bare Cu(100) surface, ordered monolayer of the alkyne C12H5F17 (R-C≡CH → RCC* + ½ H2, R = 1H,1H,2H,2H-perfluorodecyl), 2.63 molecules per nm², 1 per cell
functional: rev-vdW-DF2
remark: this kind of calculation missed its lab check; such tilts were far too large
chain tilt angle from the surface normal: 52 deg